Calculated properties

We ran r²SCAN on CeSn4As5 (space group R-3m) (remark: the magnetic order is undecided) and found that its net magnetization is 0.00 Bohr magnetons per atom. We ran r²SCAN on Pb2HgF6 (space group P-62m) and found that its net magnetization is 0.00 Bohr magnetons per atom. When cubic Rb3DyF6 (space group Fm-3m) is calculated with r²SCAN (remark: 4f moments left out), the net magnetization is 0.00 Bohr magnetons per atom. When NaCu2W2Cl9 (space group P-6) is calculated with r²SCAN, the net magnetization is 0.00 Bohr magnetons per atom. We ran r²SCAN on tetragonal ScBeGe (space group I4_1md) and found that its net magnetization is 0.00 Bohr magnetons per atom. When δ′-LiAl3 (space group Pm-3m) is calculated with GGA-PBE, the net magnetization is 0.00 Bohr magnetons per atom. We ran r²SCAN on rhombohedral KTiO2 (space group R-3m) (remark: the magnetic order is undecided) and found that its net magnetization is 0.00 Bohr magnetons per atom. We ran r2SCAN+rVV10 on trigonal Ta3PoI7 (space group P3m1) and found that its net magnetization is 0.00 Bohr magnetons per atom.